1. bare Cu(111) versus aminated monoclinic HfO2(001), with 3.8 bridging NH2 and 3.8 bridging OH per nm², initial uptake of HfCl4 with no inhibitor, precursor at 10 Pa: transition-state theory on r²SCAN+rVV10 (no better than guessing on published processes) (remark: this method missed its lab check on sticking probabilities; first steps on ideal surfaces, not a film's selectivity; the limits are for a further step that takes 1 s or no time; the slab has a lower form; this approach missed its lab check on selectivity; uptake on nitrided HfO2 may be too high) lower limit of log10 of the uptake rate on Cu(111) over that on nitrided HfO2 (150 °C) -3.0, lower limit of log10 of the uptake rate on Cu(111) over that on nitrided HfO2 (250 °C) -5.5, lower limit of log10 of the uptake rate on Cu(111) over that on nitrided HfO2 (350 °C) -7.2, upper limit of log10 of the uptake rate on Cu(111) over that on nitrided HfO2 (150 °C) 0.0, upper limit of log10 of the uptake rate on Cu(111) over that on nitrided HfO2 (250 °C) 0.0, upper limit of log10 of the uptake rate on Cu(111) over that on nitrided HfO2 (350 °C) 0.0
2. hydroxylated hexagonal La₂O₃(0001) (10.0 OH/nm²), reaction [C4H9S]* + Ru(EtCp)2 → EtCp* + [C4H9S]Ru(EtCp) (Ru(EtCp)2 = bis(ethylcyclopentadienyl)ruthenium) at a full inhibitor layer of butanethiol (bound by BuSH + OH* → C4H9S* + H2O; 5.8 per nm²), less one molecule per cell,, lateral cell area 1.20 nm², under 10 Pa of gas: transition-state theory on HSE06-D3(BJ)//r²SCAN+rVV10 (remark: not checked against measurements; from a constrained structure, not a true saddle; other bonds change too; the slab has a lower form; the surface has many forms, and lower ones may exist; with estimated vibrations) Arrhenius parameter Ea for the rate constant from the adsorbed state at 250 °C 6.32 eV, common logarithm of the forward reaction rate coefficient (per second, from the adsorbed state) at 250 °C -48.1, log10 of the reaction probability per surface collision at 250 °C -59.8
3. α-cristobalite SiO2(101) with 4.9 single silanols per nm², reaction Ru(PhEt)(Et-chd) → Ru(PhEt)* + Et-chd (with further changes of bonds; Ru(PhEt)(Et-chd) = (1-ethyl-1,4-cyclohexadiene)(ethylbenzene)ruthenium), 1.63 nm² cell: rev-vdW-DF2//r²SCAN+rVV10 (remark: not checked against measurements) ΔE_rxn (separated reactants → separated products, surface annealed) 0.63 eV
4. clean W(110), reaction Zr(NMe2)4 → C8H23N4Zr* + H* (by C-H scission; Zr(NMe2)4 = tetrakis(dimethylamido)zirconium) at a full inhibitor layer of butanethiol (bound by BuSH → C4H9S* + ½ H2; 6.1 per nm²), lateral cell area 1.48 nm², under 10 Pa of gas: transition-state theory on rev-vdW-DF2//r²SCAN+rVV10 (remark: not checked against measurements; from a constrained structure, not a true saddle; with estimated vibrations) Arrhenius parameter Ea for the rate constant from the adsorbed state at 250 °C 7.14 eV, common logarithm of the forward reaction rate coefficient (per second, from the adsorbed state) at 250 °C -60.9, log10 of the reaction probability per surface collision at 250 °C -76.8
5. Si(100)-(2×1):Cl with one Cl per dimer atom, tetrakis(ethylmethylamido)hafnium adsorbed, 1.18 nm² periodic slab model: rev-vdW-DF2//r²SCAN+rVV10 (remark: not checked against measurements; an electron probably moves on adsorption; crowded by its periodic images) E_ads of the molecule (negative = bound) -0.70 eV
6. amorphous Al2O3 with 7.2 OH per nm², reaction O-H* + Ru(C6H6)(chd) → O-Ru(C6H6)(chd·H)* (Ru(C6H6)(chd) = (benzene)(1,3-cyclohexadiene)ruthenium), 1.11 nm² cell, gas at 10 Pa: transition-state theory on r²SCAN+rVV10 (remark: this method missed its lab check on sticking probabilities; a lower path may exist; includes a surface proton's move; one patch of a glass that a learned potential made; other bonds change too; the product can fall back, so it assumes a further step that takes 1 s; the slab has a lower form) lg(r_net / s⁻¹) per site, competing pathways excluded, T = 150 °C -3.1, lg(r_net / s⁻¹) per site, competing pathways excluded, T = 250 °C -5.5, lg(r_net / s⁻¹) per site, competing pathways excluded, T = 350 °C -7.1, lg(r_net / s⁻¹) per site, competing pathways excluded, T = 450 °C -8.2
7. bare NiSi(010), in the setting Pnma, whose b is the shortest axis, reaction Ru(EtCp)2 → Ru(EtCp)* + EtCp* (Ru(EtCp)2 = bis(ethylcyclopentadienyl)ruthenium), 1.13 nm² cell: rev-vdW-DF2//r²SCAN+rVV10 (remark: r2SCAN+rVV10 missed its lab check on barriers; a higher saddle may lie on the way; crowded by its periodic images; the slab has a lower form) ETS relative to the separated reactants -1.51 eV
8. amorphous HfO₂ film surface with an areal OH density of 6.7/nm², reaction O-H* + HfCl4 → O-HfCl3* + HCl at a full inhibitor layer of methanethiol (bound by MeSH + OH* → CH3S* + H2O; 3.3 per nm²), less one molecule per cell,, 1.19 nm² periodic slab model: r²SCAN+rVV10 (remark: not checked against measurements; one patch of a glass that a learned potential made) energy of the separated products relative to the separated reactants -0.46 eV
9. disordered RuO₂ on Ru(0001) with an OH density of 3.8 nm⁻² (ruthenium native-oxide model), tetrakis(dimethylamido)hafnium adsorbed on a full inhibitor layer of bis(dimethylamino)dimethylsilane (bound by SiMe2(NMe2)2 + H* → SiC4H12N* + C2H7N; 1.9 per nm²), less one molecule per cell,, lateral cell area 1.57 nm², under 10 Pa of gas: transition-state theory on rev-vdW-DF2//r²SCAN+rVV10 (remark: not checked against measurements; its electronic state is in doubt; one patch of a glass that a learned potential made; with estimated vibrations) log10(equilibrium coverage) of the molecularly adsorbed species at 250 °C, as a fraction of sites and with reactions neglected -3.1
10. clean Ru(10-10), reaction [C5H14NSi]* + HfCl4 → Cl* + [C5H14NSi]HfCl3* at a full inhibitor layer of (dimethylamino)trimethylsilane (bound by SiMe3(NMe2) → SiC5H14N* + ½ H2; 2.2 per nm²), 0.92 nm² periodic slab model: r²SCAN+rVV10 (remark: not checked against measurements; from a constrained structure, not a true saddle; its electronic state is in doubt; r2SCAN+rVV10's magnetism here may be an artefact) ETS relative to the separated reactants -0.46 eV, Ea from the adsorbed state 0.48 eV
11. clean Cu(111), tricarbonyl(trimethylenemethane)ruthenium adsorbed on a full inhibitor layer of butyltrihydroxysilane (bound by Si(nBu)(OH)3 → SiC4H11O3* + ½ H2; 5.4 per nm²), 1.48 nm² periodic slab model: r²SCAN+rVV10 (remark: the reference layer relaxed to a lower form) shortest carbon–hydrogen distance, from the molecule to an inhibitor 2.66 Å, height of the precursor Ru atom above the topmost heavy atom of the undisturbed layer 2.8 Å, net Bader charge of the adsorbed molecule -0.01 e
12. Co(0001) surface with a full monolayer of hydrogen adsorbed at fcc sites, reaction Ru(tmm)(CO)3 → C7H5O3Ru* + H* (by C-H scission; Ru(tmm)(CO)3 = tricarbonyl(trimethylenemethane)ruthenium), lateral cell area 0.84 nm², under 10 Pa of gas: transition-state theory on optB88-vdW//r²SCAN+rVV10 (remark: r2SCAN+rVV10 missed its lab check on sticking probabilities; another reaction may be faster; assumes that the H is carried off; with estimated vibrations) lg(r_net / s⁻¹) per site, competing pathways excluded, T = 150 °C -22.7, lg(r_net / s⁻¹) per site, competing pathways excluded, T = 250 °C -18.7, lg(r_net / s⁻¹) per site, competing pathways excluded, T = 350 °C -16.0, lg(r_net / s⁻¹) per site, competing pathways excluded, T = 450 °C -14.0
13. amorphous Ta2O5 with 4.7 OH per nm², carrying the product of O-H* + Mo(NMe2)4 → O-Mo(NMe2)3* + HNMe2 (with further changes of bonds), H2 adsorbed, lateral cell area 1.27 nm², under 10 Pa of gas: transition-state theory on r²SCAN+rVV10 (remark: not checked against measurements; one patch of a glass that a learned potential made; the precursor's own reaction is doubtful; the slab has a lower form) log10(equilibrium coverage) of the molecularly adsorbed species at 250 °C, as a fraction of sites and with reactions neglected -7.8
14. pristine (100) surface of TiC, Mo(CO)6 adsorbed, 1.21 nm² periodic slab model: r²SCAN+rVV10 (remark: not checked against measurements) E_ads of the molecule (negative = bound) -1.52 eV
15. clean Pt(111), reaction MoO2Cl2 → MoO2Cl* + Cl* at a full inhibitor layer of acetic acid (bound by AcOH → C2H3O2* + ½ H2; 7.2 per nm²), 1.67 nm² periodic slab model: rev-vdW-DF2//r²SCAN+rVV10 (remark: not checked against measurements; an inhibitor lifts off the surface, over an unknown barrier; from a constrained structure, not a true saddle; includes a rearrangement of the surface; the inhibitors move aside, over an unknown barrier; the top may be a constrained point on the way into the layer) ETS relative to the separated reactants 0.91 eV, ETS(inhibited) − ETS(uninhibited), each at its best site 2.00 eV
16. bare TiN(100), reaction [C2H5S]* + Ru(tmm)(CO)3 → [C2H5S]Ru(tmm)(CO)2* + CO (Ru(tmm)(CO)3 = tricarbonyl(trimethylenemethane)ruthenium) at a full inhibitor layer of diethyl sulfide (bound by Et2S → C2H5S* + C2H5*; 2.2 per nm²), 1.78 nm² cell, gas at 10 Pa: transition-state theory on r²SCAN+rVV10 (remark: not checked against measurements; a higher saddle may lie on the way; an unconfirmed saddle; with estimated vibrations) Arrhenius parameter Ea for the rate constant from the adsorbed state at 250 °C 1.82 eV, log10 of the pre-exponential factor for the reaction from the adsorbed state in s⁻¹ at 250 °C 13.1, common logarithm of the forward reaction rate coefficient (per second, from the adsorbed state) at 250 °C -4.5, log10 of the reaction probability per surface collision at 250 °C -14.9
17. a-MoO₃ surface (4.1 OH nm⁻²) representing the native oxide of molybdenum, reaction [C5H4N]H* + HfCl4 → [C5H4N]HfCl3* + HCl at a full inhibitor layer of pyridine (bound by pyridine → C5H4N* + H*; 2.0 per nm²), 1.46 nm² periodic slab model: r²SCAN+rVV10 (remark: not checked against measurements; a structure isn't fully relaxed; one patch of a glass that a learned potential made) energy of the separated products relative to the separated reactants 0.09 eV
18. amorphous Si3N4 with 4.3 NH2 and 4.3 NH per nm², carrying the product of Ru(PhEt)(Et-chd) → Ru(PhEt)* + Et-chd, reaction Ru(PhEt)* + H2 → RuH(PhEt·H)*, 1.16 nm² periodic slab model: rev-vdW-DF2//r²SCAN+rVV10 (remark: not checked against measurements; a lower path may exist; a spin crossing wasn't calculated; its edge-sharing tetrahedra may be unusually reactive; its electronic state is in doubt; one patch of a glass that a learned potential made; the precursor's own reaction is doubtful; the reference surface relaxed to a lower form; the slab has a lower form; the surface rearranged as it relaxed) ETS relative to the separated reactants 0.43 eV, largest on-path barrier, referenced to a local minimum along the path 1.71 eV
19. pristine cubic TaN(100), distorted, reaction HfCl4 → HfCl4* (between the inhibitors) at a full inhibitor layer of 3-hexyne (bound by hexyne → C6H9* + ½ H2; 3.2 per nm²), less one molecule per cell,, lateral cell area 1.54 nm², under 10 Pa of gas: transition-state theory on rev-vdW-DF2//r²SCAN+rVV10 (remark: not checked against measurements; from a constrained structure, not a true saddle; its electronic state is in doubt; the ideal slab's distortion is peculiar to this cell; the top may be a constrained point on the way into the layer; with estimated vibrations) lg(r_net / s⁻¹) per site, competing pathways excluded, T = 150 °C 0.7, lg(r_net / s⁻¹) per site, competing pathways excluded, T = 250 °C 0.5, lg(r_net / s⁻¹) per site, competing pathways excluded, T = 350 °C 0.3
20. clean Mo(110) against amorphous Al₂O₃ bearing 7.2 F/nm², initial uptake of MoCl5 with no inhibitor, precursor partial pressure 10 Pa: transition-state theory on optB88-vdW//r²SCAN+rVV10 (no better than guessing on published processes) (remark: r2SCAN+rVV10 missed its lab check on sticking probabilities; first steps on ideal surfaces, not a film's selectivity; one patch of a glass that a learned potential made; the limits are for a further step that takes 1 s or no time; the slab has a lower form; this approach missed its lab check on selectivity; uptake on Mo(110) may be too high; uptake on fluorinated Al2O3 may be too low) lower limit of log10 of the uptake rate on molybdenum (110) over that on fluorinated Al₂O₃ at 250 °C 0.0, lower limit of log10 of the uptake rate on molybdenum (110) over that on fluorinated Al₂O₃ at 400 °C 0.0, lower limit of log10 of the uptake rate on molybdenum (110) over that on fluorinated Al₂O₃ at 550 °C 0.0, maximum estimated log10 of the Mo(110) to fluorinated Al₂O₃ uptake-rate ratio at 250 °C 9.4, maximum estimated log10 of the Mo(110) to fluorinated Al₂O₃ uptake-rate ratio at 400 °C 11.5, maximum estimated log10 of the Mo(110) to fluorinated Al₂O₃ uptake-rate ratio at 550 °C 12.8
21. Ge(100)-(2×1):H with one H per dimer atom, reaction Ge-H* + HfCl4 → Ge-Cl* + HfHCl3, lateral cell area 1.28 nm², under 10 Pa of gas: transition-state theory on r²SCAN+rVV10 (remark: this method missed its lab check on sticking probabilities) lg(r_net / s⁻¹) per site, competing pathways excluded, T = 150 °C -10.6, lg(r_net / s⁻¹) per site, competing pathways excluded, T = 250 °C -7.9, lg(r_net / s⁻¹) per site, competing pathways excluded, T = 350 °C -6.4, lg(r_net / s⁻¹) per site, competing pathways excluded, T = 450 °C -5.4
22. rutile SnO₂(110) with 4.7 nm⁻² terminal OH and 4.7 nm⁻² bridging OH, bis(ethylcyclopentadienyl)ruthenium adsorbed, 1.29 nm² periodic slab model: r²SCAN+rVV10 (remark: an electron probably moves on adsorption; sensitive to the slab's thickness) adsorption-induced change in cell dipole moment, positive with the positive end outward 0.40 e Å, ΔE_ZPE of adsorption 0.01 eV, harmonic adsorption entropy at 250 °C and 1 bar -181 J/(mol K)
23. clean Mo(110), reaction [C4H9S]* + MoO2Br2 → Br* + [C4H9S]MoO2Br* at a full inhibitor layer of butanethiol (bound by BuSH → C4H9S* + ½ H2; 5.9 per nm²), 1.54 nm² periodic slab model: rev-vdW-DF2//r²SCAN+rVV10 (remark: not checked against measurements; other bonds change too) final-state energy with products adsorbed, relative to reactants at infinite separation -1.96 eV, energy of the separated products relative to the separated reactants 2.31 eV
24. OH-terminated wz-CoO(0001), 5.7 bridge-bonded OH per nm², a model for cobalt's native oxide, reaction O-H* + Ru(tmm)(CO)3 → O-Ru(CO)3(tmm·H)* (Ru(tmm)(CO)3 = tricarbonyl(trimethylenemethane)ruthenium) at a full inhibitor layer of aniline (bound by aniline + OH* → C6H6N* + H2O; 3.6 per nm²), 1.40 nm² periodic slab model: r²SCAN+rVV10 (remark: not checked against measurements; from a constrained structure, not a true saddle; the true top may be higher) ETS relative to the separated reactants 2.20 eV, Ea from the adsorbed state 2.89 eV, ETS(inhibited) − ETS(uninhibited), each at its best site 2.00 eV